Formula & Space group & System & Functional & Remark & Result \\
\hline
B2 Fe1 Pt3 & Fmm2 & - & r²SCAN & - & lowest ω$_{opt}$(Γ) (< 0 if imaginary) -117.2 cm-1 \\
Nb2N & P63/mmc & - & TM & - & density of states within about 0.2 eV of the Fermi energy 0.539 states/eV per atom \\
Al1 Cu1 Ni2 & I4/mmm & -0.5% biaxial strain in the (001) plane & PET-OMat-S (machine-learned potential) & without LO-TO splitting & highest-frequency Γ mode without LO–TO splitting 325 cm-1 \\
Al2 O5 Zn2 & Ima2 & - & r²SCAN & - & ΔE$_f$ -2.45 eV per atom \\
RbCuSe & I4/mmm & - & r2SCAN+D3(BJ)-ATM & - & average volume per atom 35.4 A^3/atom \\
Zr2CoSi2 & C2/m & +0.8% uniaxial strain along [010] & r2SCAN+rVV10 & - & density of states within about 0.2 eV of the Fermi energy 0.664 states/eV per atom; strain energy per atom 0.582 meV/atom; axial stress under uniaxial loading (tensile positive) 1.555 GPa \\
Ag1 Al4 & R$\bar{3}$m & -2% uniaxial strain along [11-20] & HSEsol & - & density of states within about 0.2 eV of the Fermi energy 0.248 states/eV per atom; strain energy per atom 3.276 meV/atom; axial stress under uniaxial loading (tensile positive) -2.654 GPa \\
As1 Ga1 In2 Sb2 & P3m1 & -1.5% biaxial strain in the (0001) plane & r²SCAN & - & lowest ω$_{opt}$(Γ) (< 0 if imaginary) 25.06 cm-1 \\